Computed values

r²SCAN run on Cs₂SF₆ [P4mm] finished: magnetic moment = 0.0 μB/atom
the RPA on formation and cohesion (on PBE's orbitals) run on CsNbCl6 [F-43m] finished: formation energy by the RPA = -1.63 eV per atom, cohesive energy by the RPA = 3.38 eV per atom
r²SCAN run on KNbWO₆ [Cm] finished: volume = 14 Å³/atom
r²SCAN+rVV10 run on K₃Li₂Be₆F₁₇ [R-3] finished: volume = 13 Å³/atom